Computed values

- rhombohedral W2Ba3O9 (R-3c), Rh atom occupying a W lattice site, on 1 of 4 sublattice sites: HSE theoretical energy gap between occupied and unoccupied states 2.416 eV, net magnetic moment of the simulation cell (spin only) 3 μB, maximum spin magnetic moment on a single atom 1.121 μB
- HfZrMoZn (P4mm), (110) surface, 7.1 Å film: HSE (remark: doubtful) DOS near EF (about ±0.2 eV) 0.794 states/eV per atom
- tetragonal AlAu (I4/mcm), (110) facet, thickness t = 12.3 Å: HSE03+SOC work function Φ 4.32 eV
- tetragonal Sn3InNi2 (P42/mcm): r²SCAN DOS near EF (about ±0.4 eV) 0.339 states/eV per atom
- 2H-AlCuO2 (P63/mmc), Fe atom occupying an Al lattice site, on 1 of 8 sublattice sites: HSE theoretical energy gap between occupied and unoccupied states 0.931 eV, net magnetic moment of the simulation cell (spin only) 3 μB, maximum spin magnetic moment on a single atom 2.945 μB
- Yb2O2S (P-3m1), neutral Yb vacancy, 30-atom cell: GGA-PBEsol DOS near EF (about ±0.4 eV) 3.658 states/eV per atom
- TiRuO3 (P21/m): HSE volume per atom 11.5 Å3/atom
- TaZn3 (P63/mmc), (0001) surface, 15.5 Å film: DFT-LDA DOS near EF (about ±0.2 eV) 0.580 states/eV per atom
- rock-salt InAs (Fm-3m), (110) facet, thickness t = 12.0 Å: vdW-DF-cx surface formation energy 0.72 J m-2 [experiment: InAs (F-43m): surface energy = 0.43 J/m² (single crystal, (110) face, indentation)]
- orthorhombic GaCo5Mn6 (Cmmm), (010) facet, thickness t = 12.0 Å: PET-OMat-S (machine-learned potential) surface formation energy 2.33 J m-2
- cubic Pd2P (Fm-3m): BEEF-vdW (remark: doubtful: it includes the strain energy of another functional's geometry) E_form -0.34 eV atom⁻¹
- orthorhombic PdSi2P3 (Imm2): GGA-PBEsol DOS near EF (about ±0.4 eV) 0.154 states/eV per atom
- Mg2CuAs2O8 (P-1): HSE maximum spin magnetic moment on a single atom 0.770 μB
- tetragonal TlLi2I2Cl (I-42m): MACE-MPA-0 (machine-learned potential) Γ-point frequency of the computational cell's topmost phonon branch 362.3 1/cm
- tetragonal ordered W0.75Mo0.25 (I4/mmm): EAM (force field) volume per atom 15.9 Å3/atom
- tetragonal Ga2Ru2LaB (P4/mmm), neutral Ga antisite on the B site, supercell size: 24 atoms: r2SCAN+D3(BJ) DOS near EF (about ±0.4 eV) 0.297 states/eV per atom
- monoclinic Al2SeSCl2 (Pm): rev-vdW-DF2 volume per atom 24.6 Å3/atom
- rhombohedral Sc3Ge2 (R-3): HSE12s DOS near EF (about ±0.4 eV) 0.489 states/eV per atom
- monoclinic PtBa2As2 (C2/m): r2SCAN+SOC DOS near EF (about ±0.4 eV) 0.419 states/eV per atom
- orthorhombic Ni5Co5Y2 (Pmmm), Pd atom occupying a Ni lattice site (next to 4 Co and 4 Ni), on 1 of 10 sublattice sites: HSE (remark: doubtful: the cells may be in different spin or electronic states, so their differences needn't come from the stated change) DOS near EF (about ±0.4 eV) 0.332 states/eV per atom, spin polarization ratio near the Fermi energy -23.37 %, net magnetic moment of the simulation cell (spin only) 21.88 μB, maximum spin magnetic moment on a single atom 2.167 μB
- triclinic Nb6CS7 (P1), dopant pair: middle: r2SCAN+D3(BJ) (remark: doubtful: it includes the strain energy of another functional's geometry) pair interaction energy E_int (negative values indicate attraction) 0.098 eV
- trigonal MgRbSbBr6 (P312), (11-20) facet, thickness t = 10.6 Å: PET-OMat-S (machine-learned potential) surface formation energy 0.12 J m-2
- orthorhombic In8P5As2Sb (Amm2), neutral P-site vacancy (site 1 of 2), supercell size: 32 atoms: r²SCAN avg. 1NN radial relaxation around the defect (+ outward, − inward) -0.169 Å, maximum change in position of a host atom 0.218 Å
- In3Ga3AlAs7 (P1), neutral Al-on-As antisite (site 5 of 7), 28-atom cell, from the pure elements: SG4 (remark: doubtful: it includes the strain energy of another functional's geometry) E_f 2.38 eV
- rhombohedral Al4CdP4Se (R3m), neutral Al-site vacancy (site 4 of 4), supercell size: 40 atoms: HISS (remark: doubtful) theoretical largest gap near EF 0.698 eV, net magnetic moment of the simulation cell (spin only) 0.500 μB, maximum spin magnetic moment on a single atom 0.076 μB
- triclinic In2Hf5 (P-1), Zn atom occupying an In lattice site, on 1 of 8 sublattice sites: HSE (remark: doubtful: it includes the strain energy of another functional's geometry) substitution energy E_sub 0.45 eV
- triclinic InAlOs2O8 (P-1): r²SCAN E_form -1.66 eV atom⁻¹
- tetragonal Rh2PdS4 (I41/amd): MS-PBEl DOS near EF (about ±0.4 eV) 0.573 states/eV per atom
- tetragonal Ru2V3 (P4/mmm), (110) facet, thickness t = 6.3 Å: GGA-PBEsol work function Φ 4.78 eV
- PdAl2 (Pnma), Ge substituting for Al (10-fold site), 1 in 16: rev-vdW-DF2 DOS near EF (about ±0.4 eV) 0.248 states/eV per atom
- hexagonal CuSrP (P-6m2), neutral Cu antisite on the P site, supercell size: 24 atoms: r2SCAN+SOC DOS near EF (about ±0.4 eV) 0.319 states/eV per atom
- tetragonal ordered Ge0.5Si0.5O2 (I-4), In atom occupying a Si lattice site, with 12.5% indium: GW (G₀W₀@r2SCAN) theoretical largest gap near EF 4.788 eV